- SrCaBr3Cl (space group R3m, No. 160): rev-vdW-DF2 electron effective mass m* 0.31 m_0
- InS (space group P63/mmc, No. 194), sheet, number of layers: 1: DFT (PBEsol) electron effective mass m* 0.24 m_0
- Ge2CO2 (space group I-4m2), sheet, 1 layer: r²SCAN+D3(BJ) electron effective mass m* 0.34 m_0
- 3R-MoSe2 (space group R3m, No. 160), sheet, thickness of 4 layers: PBE+D3(BJ) electron effective mass m* 0.68 m_0